Computed values

CoPdNi5 (R3m), (11-20) face, t_film = 6.3 Å by DFT (r2SCAN) => γ_surf 2.13 J/m2
Ba4BiSe2 (I41/amd), S substitutional on Se, 1 out of 8 by vdW-DF2 => D(E) averaged from about 0.4 eV below to about 0.4 eV above E_F 0.681 states/eV per atom
Pt4Zn3Ga (I4/mmm) by DFT (r2SCAN) => ΔH_f -0.64 eV per atom
fluorite-type PtSn2 (Fm-3m), Cu substituting for Pt, 1 in 8 by hybrid DFT (HSE06) => D(E) averaged from about 0.4 eV below to about 0.4 eV above E_F 0.275 states/eV per atom
ordered Ga0.5Al0.5Bi (R3m) by DFT (PBEsol) => D(E) averaged from about 0.2 eV below to about 0.2 eV above E_F 0.056 states/eV per atom
WMn4Ru (F-43m), Hf substitutional on W, 1 out of 4 by DFT (r2SCAN) (remark: doubtful: the average over energy may be far from the value at the Fermi level itself, and can even change the other way) => D(E) averaged from about 0.4 eV below to about 0.4 eV above E_F 1.064 states/eV per atom
MgZrGe2O7 (C2), neutral H interstitial, 33-atom cell by r2SCAN0 => calculated largest E_g near the Fermi energy 4.613 eV, calculated HOMO-LUMO energy gap ΔE_HL 4.613 eV, net spin magnetic moment per cell 1 μB, largest local magnetic moment (spin contribution) 0.682 μB
TaW4Mo (P-3m1), neutral W antisite on the Ta site, 36-atom cell, μ_i = μ_i(pure element) by r2SCAN+D3(BJ)+SOC (remark: doubtful: it includes the strain energy of another functional's geometry) => energy of formation 0.45 eV